Computed values

Q: What does r2SCAN molecular dynamics give for one impact of a neutral 25 eV Cl atom on amorphous SiO2 with a free OH surface concentration of 1.4 × 10¹⁴ cm⁻² (normal incidence, impact line 0.34 Å from an O atom 0.6 Å below the top and 1.46 Å from a Si atom 1.2 Å below the top, slab at 0 K) (remark: one trajectory, not a mean; a learned potential made the glass)?
A: The closest approach of the projectile to any H atom is 2.64 Å, the closest approach of the projectile to any O atom is 1.37 Å, the closest approach of the projectile to any Si atom is 1.88 Å, the greatest recoil energy of any of the slab's O atoms is 13.01 eV, the greatest recoil energy of any of the slab's Si atoms is 1.35 eV and the greatest recoil energy of any of the slab's H atoms is 0.32 eV.